Simulation summary

PtPd3Ba4Te4 (space group C2) was studied in r2SCAN, where its formation energy per atom equals -1.34 eV per atom. Within LDA, Zn2SnRb2Te4 (space group C2/m) is found to have a cell volume per atom of 31.4 Å3/atom. Experimentally, WN (δ, WC-type, P-6m2) has a formation enthalpy of -24.5 kJ/mol (298 K). WN (space group P6_3/mmc) was studied in RPA@r2SCAN, where its formation energy per atom equals -0.20 eV per atom. TaTi2YO8 (space group I-4m2) was studied in LDA (remark: doubtful: it includes the strain energy of another functional's geometry), where its formation energy per atom equals -3.39 eV per atom. InGaKCsCl6 (space group R3) was studied in r2SCAN+D3(BJ), where its average ε_∞ equals 3.534 and its n_avg (long-wavelength limit, mean over directions) equals 1.880. Pt3Hf2 (space group I4/mmm) was studied in PBEsol (remark: without LO-TO splitting), where its top zone-centre optical mode equals 174 1/cm. Within RS-DDH, HfBa2O4 (space group I4/mmm) is found to have a calculated minimum direct band gap of 5.806 eV. Within N12, MgSiF6 (space group Fm-3m) is found to have an electron effective mass of 0.62 m0. Within r2SCAN, PbBaTe2 (space group R-3m) is found to have an electron effective mass of 0.24 m0. K2AuAs (space group Cmcm) was studied in HSE06, where its electron effective mass equals 0.31 m0. Within rev-vdW-DF2, BiAu6In3Sb2 (space group P1) (remark: doubtful: it includes the strain energy of another functional's geometry) is found to have a formation energy referenced to the Pm phases of InAu2Sb and InAu2Bi of 1.899 meV atom⁻¹. Within r2SCAN+D3(BJ), ZrTiSe2S4 (space group Pm) is found to have a formation energy per atom of -1.26 eV per atom.